compound & symmetry & case & method & remark & result \\
\hline
Cu & #225 & cleavage along the (111) plane, interlayer spacing 2.06 Å at the cleavage plane & r2SCAN & - & unrelaxed E$_{sep}$ (opening δ = 0.15 Å) 0.114 J/m2; unrelaxed E$_{sep}$ (opening δ = 0.3 Å) 0.377 J/m2; unrelaxed E$_{sep}$ (opening δ = 0.45 Å) 0.700 J/m2; unrelaxed E$_{sep}$ (opening δ = 0.6 Å) 1.033 J/m2; unrelaxed E$_{sep}$ (opening δ = 0.8 Å) 1.444 J/m2; unrelaxed E$_{sep}$ (opening δ = 1.05 Å) 1.876 J/m2 \\
NiAl & Pm-3m & cleavage on the (100) plane, cut between atomic planes 1.43 Å apart, with Ni outermost on one side and Al on the other & r2SCAN & r2SCAN probably overstates the clean faces' magnetism & unrelaxed E$_{sep}$ (opening δ = 1.05 Å) 2.494 J/m2; unrelaxed E$_{sep}$ (opening δ = 1.4 Å) 3.346 J/m2; unrelaxed E$_{sep}$ (opening δ = 1.9 Å) 4.226 J/m2; unrelaxed E$_{sep}$ (opening δ = 2.6 Å) 4.906 J/m2; unrelaxed E$_{sep}$ (opening δ = 3.6 Å) 5.249 J/m2; decohesion energy for complete rigid separation 5.359 J/m2 \\
Al & #225 & cleavage along a (111) plane decorated with H interstitials, H coverage 1.61 atoms nm⁻² or 1 per 9 primitive 1×1 cells, no net cell charge, cleavage through a 2.30 Å interlayer gap & r2SCAN & - & decohesion energy for complete rigid separation 1.746 J/m2 \\
AlN & #186 & brittle cleavage along a (10$\bar{1}$0) sheet of B solutes occupying Al lattice sites, WZ phase, B coverage of the plane 1.62 nm⁻² = 1 per 4 primitive surface cells, cell charge q = 0, interlayer distance at the cut 1.79 Å, both surfaces Al–N terminated & r2SCAN & - & decohesion energy for complete rigid separation 5.903 J/m2 \\
ZrN & #225 & cleavage along the (100) plane, cleaved between atomic layers 2.29 Å apart, each surface terminated by both Zr and N & r2SCAN & - & unrelaxed E$_{sep}$ (opening δ = 1.4 Å) 2.845 J/m2; unrelaxed E$_{sep}$ (opening δ = 1.9 Å) 3.103 J/m2; unrelaxed E$_{sep}$ (opening δ = 2.6 Å) 3.273 J/m2; unrelaxed E$_{sep}$ (opening δ = 3.6 Å) 3.422 J/m2; decohesion energy for complete rigid separation 3.613 J/m2 \\
CdTe & #216 & cleavage along the (111) plane, cleaved between atomic layers 2.84 Å apart, one surface Cd-terminated and the other Te-terminated & r2SCAN & may depend on the slab's thickness & decohesion energy for complete rigid separation 1.600 J/m2 \\
SiC & #216 & cleavage along the (110) plane, cleaved between atomic layers 1.54 Å apart, each surface terminated by both Si and C & r2SCAN & - & unrelaxed E$_{sep}$ (opening δ = 1.4 Å) 6.254 J/m2; unrelaxed E$_{sep}$ (opening δ = 1.9 Å) 7.333 J/m2; unrelaxed E$_{sep}$ (opening δ = 2.6 Å) 7.889 J/m2; unrelaxed E$_{sep}$ (opening δ = 3.6 Å) 8.081 J/m2; decohesion energy for complete rigid separation 8.130 J/m2 \\
Au & Fm-3m & cleavage on the (111) plane, cut between atomic planes 2.38 Å apart & r2SCAN & - & unrelaxed E$_{sep}$ (opening δ = 0.15 Å) 0.074 J/m2; unrelaxed E$_{sep}$ (opening δ = 0.3 Å) 0.232 J/m2; unrelaxed E$_{sep}$ (opening δ = 0.45 Å) 0.421 J/m2; unrelaxed E$_{sep}$ (opening δ = 0.6 Å) 0.610 J/m2; unrelaxed E$_{sep}$ (opening δ = 0.8 Å) 0.840 J/m2; unrelaxed E$_{sep}$ (opening δ = 1.05 Å) 1.079 J/m2 \\
HfSi$_{2}$ & #63 & cleavage along the (001) plane, C49 structure, axes c < a < b, cut between atomic planes 1.82 Å apart, with Hf and Si outermost on both sides & r2SCAN & - & unrelaxed E$_{sep}$ (opening δ = 0.15 Å) 0.126 J/m2; unrelaxed E$_{sep}$ (opening δ = 0.3 Å) 0.446 J/m2; unrelaxed E$_{sep}$ (opening δ = 0.45 Å) 0.879 J/m2; unrelaxed E$_{sep}$ (opening δ = 0.52 Å) 1.098 J/m2; unrelaxed E$_{sep}$ (opening δ = 0.6 Å) 1.347 J/m2; unrelaxed E$_{sep}$ (opening δ = 0.8 Å) 1.910 J/m2 \\
NaCl & #225 & cleavage along the (210) plane, cleaved between atomic layers 1.25 Å apart, each surface terminated by both Na and Cl & r2SCAN & - & unrelaxed E$_{sep}$ (opening δ = 1.05 Å) 0.362 J/m2; unrelaxed E$_{sep}$ (opening δ = 1.4 Å) 0.469 J/m2; unrelaxed E$_{sep}$ (opening δ = 1.9 Å) 0.574 J/m2; unrelaxed E$_{sep}$ (opening δ = 2.6 Å) 0.653 J/m2; unrelaxed E$_{sep}$ (opening δ = 3.6 Å) 0.696 J/m2; decohesion energy for complete rigid separation 0.713 J/m2 \\
WSe$_{2}$ & #194 & cleavage along the (0001) plane, polytype: 2H, plane spacing at the cut: 3.25 Å, termination: Se on each face & r2SCAN+rVV10 & - & unrelaxed E$_{sep}$ (opening δ = 0.15 Å) 0.007 J/m2; unrelaxed E$_{sep}$ (opening δ = 0.3 Å) 0.024 J/m2; unrelaxed E$_{sep}$ (opening δ = 0.45 Å) 0.047 J/m2; unrelaxed E$_{sep}$ (opening δ = 0.6 Å) 0.072 J/m2; unrelaxed E$_{sep}$ (opening δ = 0.7 Å) 0.089 J/m2; unrelaxed E$_{sep}$ (opening δ = 0.8 Å) 0.106 J/m2 \\
In & #139 & cleavage along the (110) plane, body-centred tetragonal structure, cut between atomic planes 2.28 Å apart & r2SCAN & in r2SCAN the structure is unstable, or nearly so, even before it's strained & unrelaxed E$_{sep}$ (opening δ = 1.4 Å) 0.532 J/m2; unrelaxed E$_{sep}$ (opening δ = 1.9 Å) 0.665 J/m2; unrelaxed E$_{sep}$ (opening δ = 2.6 Å) 0.773 J/m2; unrelaxed E$_{sep}$ (opening δ = 3.6 Å) 0.835 J/m2; decohesion energy for complete rigid separation 0.856 J/m2 \\